First-principles data

[r²SCAN] AsC2SnTa4 [P-6m2, No. 187], (11-20) face, thickness t = 8.1 Å: mean distance to the closest neighbouring atom = 2.292 Å, film thickness (nucleus to nucleus) = 7.361 Å, separation of the closest pair of atoms = 2.083 Å
[PBEsol] Fe4Pd5 [I4/mmm], (100) surface, 8.0 Å film: mean distance to the closest neighbouring atom = 2.517 Å, film thickness (nucleus to nucleus) = 6.667 Å, separation of the closest pair of atoms = 2.353 Å
[r²SCAN] TaNi6Cu5 [P2/m], (001) surface, 18.4 Å film: mean distance to the closest neighbouring atom = 2.459 Å, film thickness (nucleus to nucleus) = 16.50 Å, separation of the closest pair of atoms = 2.431 Å
[r²SCAN] Hf2ScZr4 [R-3m, No. 166], (11-20) face, thickness t = 6.4 Å: mean distance to the closest neighbouring atom = 3.029 Å, film thickness (nucleus to nucleus) = 4.877 Å, separation of the closest pair of atoms = 2.970 Å
[r²SCAN] RhInBi [F-43m], (110) surface, 11.4 Å film: mean distance to the closest neighbouring atom = 2.740 Å, film thickness (nucleus to nucleus) = 9.436 Å, separation of the closest pair of atoms = 2.644 Å
[r²SCAN] CuSn2 [Pnma, No. 62], (1 0 0) face, thickness t = 10.7 Å: mean distance to the closest neighbouring atom = 2.653 Å, film thickness (nucleus to nucleus) = 9.934 Å, separation of the closest pair of atoms = 2.564 Å
[HSE06] CaGeO6Se [P312, No. 149], (11-20) face, thickness t = 7.3 Å: mean distance to the closest neighbouring atom = 1.790 Å, film thickness (nucleus to nucleus) = 6.801 Å, separation of the closest pair of atoms = 1.622 Å
[PBEsol] Cu2Al, (10-10) film, about 11 Å thick ({211} on the underlying cubic axes), with Pt for the outermost Al: mean distance to the closest neighbouring atom = 2.440 Å, out-of-plane distance between the outermost atoms = 9.161 Å, nearest-neighbour separation between a substitutional atom and the host film = 2.411 Å
[r²SCAN] BaGaIr2Sn [P4/nmm, No. 129], (1 0 0) face, thickness t = 8.9 Å: mean distance to the closest neighbouring atom = 2.690 Å, film thickness (nucleus to nucleus) = 7.311 Å, separation of the closest pair of atoms = 2.462 Å
[HSE06] Ca2CdO3 [Immm, No. 71], (0 0 1) face, thickness t = 5.0 Å: mean distance to the closest neighbouring atom = 2.311 Å, film thickness (nucleus to nucleus) = 3.192 Å, separation of the closest pair of atoms = 2.298 Å
[r²SCAN] Mn2FeSn [F-43m], (110) surface, 8.4 Å film: mean distance to the closest neighbouring atom = 2.608 Å, film thickness (nucleus to nucleus) = 8.025 Å, separation of the closest pair of atoms = 2.571 Å
[r²SCAN] Au4SnY [P4/mmm, No. 123], (1 0 1) face, thickness t = 13.5 Å: mean distance to the closest neighbouring atom = 2.898 Å, film thickness (nucleus to nucleus) = 12.13 Å, separation of the closest pair of atoms = 2.857 Å
[r²SCAN] BiSe6Sn5 [C2/m, No. 12], (0 1 0) face, thickness t = 18.6 Å: mean distance to the closest neighbouring atom = 2.859 Å, film thickness (nucleus to nucleus) = 17.00 Å, separation of the closest pair of atoms = 2.805 Å
[r²SCAN] Au2CuSc3Zn3 [P-62m, No. 189], (10-10) face, thickness t = 12.2 Å: mean distance to the closest neighbouring atom = 2.624 Å, film thickness (nucleus to nucleus) = 10.52 Å, separation of the closest pair of atoms = 2.490 Å
[HSE06] BaBi2Mg2 [I4/mmm, No. 139], (1 0 1) face, thickness t = 17.6 Å: mean distance to the closest neighbouring atom = 3.067 Å, film thickness (nucleus to nucleus) = 16.73 Å, separation of the closest pair of atoms = 2.820 Å
[r²SCAN] Br2Cs2I4Nb [C2/m, No. 12], (0 0 1) face, thickness t = 13.1 Å: mean distance to the closest neighbouring atom = 2.945 Å, film thickness (nucleus to nucleus) = 10.09 Å, separation of the closest pair of atoms = 2.540 Å
[r²SCAN] Ga2RhSc3 [P4/mmm, No. 123], (1 1 0) face, thickness t = 4.6 Å: mean distance to the closest neighbouring atom = 2.751 Å, film thickness (nucleus to nucleus) = 2.653 Å, separation of the closest pair of atoms = 2.620 Å
[PBEsol] Ge2LaPtRh, thin film exposing the (100) face, about 8 Å thick, orientation given in the ordered crystal's axes, with nickel in place of the outermost platinum: mean distance to the closest neighbouring atom = 2.541 Å, out-of-plane distance between the outermost atoms = 6.709 Å, nearest-neighbour separation between a substitutional atom and the host film = 2.314 Å
[PBEsol] Pt3V, thin film exposing the (001) face, approximately 9 Å in thickness, {0001}-oriented in the parent hexagonal frame, rhodium in place of the outermost platinum: mean distance to the closest neighbouring atom = 2.541 Å, out-of-plane distance between the outermost atoms = 6.566 Å, nearest-neighbour separation between a substitutional atom and the host film = 2.505 Å
[rev-vdW-DF2] Ge2SSe [Pmc21], sheet, 1 layer: mean distance to the closest neighbouring atom = 2.468 Å, out-of-plane distance between the outermost atoms = 2.504 Å, unit cell dimension a = 3.831 Å, lattice parameter b = 4.283 Å
[r²SCAN] CaCuMg [P-62m, No. 189], (10-10) face, thickness t = 19.5 Å: mean distance to the closest neighbouring atom = 2.860 Å, film thickness (nucleus to nucleus) = 18.35 Å, separation of the closest pair of atoms = 2.711 Å
[PBEsol] CoMn2Zn, thin film exposing the (110) face, approximately 8 Å thick, with Ge on the outermost Zn sites (remark: doubtful): mean distance to the closest neighbouring atom = 2.386 Å, out-of-plane distance between the outermost atoms = 6.643 Å, nearest-neighbour separation between a substitutional atom and the host film = 2.393 Å
[PBEsol] L12 FeNi3, (3 1 1) face, thickness t = 5.3 Å: mean distance to the closest neighbouring atom = 2.385 Å, film thickness (nucleus to nucleus) = 4.030 Å, separation of the closest pair of atoms = 2.368 Å
[r²SCAN] CdS3Se2Zn4 [I-4m2, No. 119], (1 0 0) face, thickness t = 7.8 Å: mean distance to the closest neighbouring atom = 2.346 Å, film thickness (nucleus to nucleus) = 6.623 Å, separation of the closest pair of atoms = 2.277 Å
[r²SCAN] Mo4Si3V [I4/mcm, No. 140], (1 0 1) face, thickness t = 6.4 Å: mean distance to the closest neighbouring atom = 2.507 Å, film thickness (nucleus to nucleus) = 5.303 Å, separation of the closest pair of atoms = 2.412 Å
[HSE06] CdS2Se3Zn4 [Imm2, No. 44], (1 0 0) face, thickness t = 7.9 Å: mean distance to the closest neighbouring atom = 2.372 Å, film thickness (nucleus to nucleus) = 6.912 Å, separation of the closest pair of atoms = 2.290 Å
[PBEsol] Pt2SnBi, (001) film, about 15 Å thick ({10-10} on the underlying hexagonal axes), with As for the outermost Bi: mean distance to the closest neighbouring atom = 2.707 Å, out-of-plane distance between the outermost atoms = 12.48 Å, nearest-neighbour separation between a substitutional atom and the host film = 2.646 Å
[HSE06] HfO6PbSr2 [P2_1/c, No. 14], (0 1 0) face, thickness t = 11.8 Å: mean distance to the closest neighbouring atom = 2.130 Å, film thickness (nucleus to nucleus) = 10.89 Å, separation of the closest pair of atoms = 1.926 Å
[PBEsol] Fe2V3 [P4/mmm, No. 123], (1 1 0) face, thickness t = 8.1 Å: mean distance to the closest neighbouring atom = 2.375 Å, film thickness (nucleus to nucleus) = 6.226 Å, separation of the closest pair of atoms = 2.248 Å
[r²SCAN] B2CLaPt2 [I4/mmm, No. 139], (1 0 0) face, thickness t = 9.6 Å: mean distance to the closest neighbouring atom = 1.936 Å, film thickness (nucleus to nucleus) = 8.046 Å, separation of the closest pair of atoms = 1.469 Å
[r²SCAN] Ag8Cu [P-1, No. 2], (0 0 1) face, thickness t = 18.3 Å: mean distance to the closest neighbouring atom = 2.777 Å, film thickness (nucleus to nucleus) = 17.30 Å, separation of the closest pair of atoms = 2.665 Å
[PBEsol] N4Nb2TaV [P-6m2, No. 187], (11-20) face, thickness t = 4.3 Å: mean distance to the closest neighbouring atom = 2.038 Å, film thickness (nucleus to nucleus) = 2.785 Å, separation of the closest pair of atoms = 1.941 Å